{"formula": "W4MoCAs4", "sg": "P3m1", "case": "-0.75% biaxial strain in the (11-20) plane", "xc": "LAK", "density of states within about 0.2 eV of the Fermi level [states/eV per atom]": 0.347}
{"formula": "PdPt", "sg": "P4/mmm", "case": "at the lattice parameters of FePd", "xc": "WC", "density of states within about 0.2 eV of the Fermi level [states/eV per atom]": 1.505, "mean Fermi velocity [10⁵ m/s]": 4.068}
{"formula": "Cd2Cu2N", "sg": "P4/mmm", "case": "pressurized to 1.5 GPa", "xc": "r²SCAN", "density of states within about 0.2 eV of the Fermi level [states/eV per atom]": 0.351}
{"formula": "CoNiGeSi", "sg": "P21/m", "case": "+2.25% uniaxial strain along [001]", "xc": "optB88-vdW", "density of states within about 0.2 eV of the Fermi level [states/eV per atom]": 0.419}
{"formula": "Mo4SSeTe6", "case": "atomically thin sheet", "xc": "vdW-DF-cx", "density of states within about 0.2 eV of the Fermi level [states/eV per atom]": 0.318}
{"formula": "Y2GaP3", "sg": "P-6m2", "case": "on the lattice of Sc2GaP3", "xc": "LDA", "density of states within about 0.2 eV of the Fermi level [states/eV per atom]": 0.485}
{"formula": "InGaAsBi", "sg": "Pmm2", "xc": "GGA-PBEsol", "remark": "doubtful", "density of states within about 0.2 eV of the Fermi level [states/eV per atom]": 0.084}
{"formula": "Al3Ir", "sg": "R-3m", "case": "-2.4% axial strain along [1-100] at fixed cross-section", "xc": "r²SCAN", "density of states within about 0.2 eV of the Fermi level [states/eV per atom]": 0.351, "energy relative to the unstrained cell [meV/atom]": 6.791, "uniaxial stress, positive in tension [GPa]": -6.277}
{"formula": "HfSnS4", "sg": "Cmmm", "case": "-2% biaxial strain in the (001) plane", "xc": "GGA-PBE", "remark": "doubtful", "density of states within about 0.2 eV of the Fermi level [states/eV per atom]": 0.092}
{"formula": "InBi", "sg": "P4/mmm", "xc": "GGA-PBEsol", "density of states within about 0.2 eV of the Fermi level [states/eV per atom]": 0.530, "Drude plasma energy (mean over directions) [eV]": 7.926, "Drude plasma energy (in the basal plane) [eV]": 8.442, "Drude plasma energy (along c) [eV]": 6.777, "resistivity times mean free path, ρλ (mean over directions) [10⁻¹⁶ Ω m²]": 9.424, "resistivity times mean free path, ρλ (in the basal plane) [10⁻¹⁶ Ω m²]": 8.665}
{"formula": "Ti2CS2", "sg": "I4/mmm", "case": "+3.38% [110]/[001] shear strain", "xc": "r²SCAN", "density of states within about 0.2 eV of the Fermi level [states/eV per atom]": 0.239}
{"formula": "NbZrN2", "sg": "P4/mmm", "case": "biaxially strained by +2.4% in the (001) plane", "xc": "r²SCAN", "density of states within about 0.2 eV of the Fermi level [states/eV per atom]": 0.466, "mean in-plane stress, positive in tension [GPa]": 13.35}